Simulation summary

Within ωB97M-V//ωB97X-D3(BJ), gaseous CoCl2(thf)⁺ (quintet, cation of: dichloro(tetrahydrofuran)cobalt) (remark: the triplet is spin-contaminated, so the true gap may differ much) is found to have an electronic energy of the triplet relative to the quintet of 0.55 eV.